Computed values

Formula & Space group & Functional & Remark & ΔE_mix vs. Fm-3m LiF and Fm-3m NaF [meV/atom] \\
\hline
Na3LiF4 & Pm-3m & DFT (PBE) & doubtful: the cell and its end members may not have kept one structure & 50.17 \\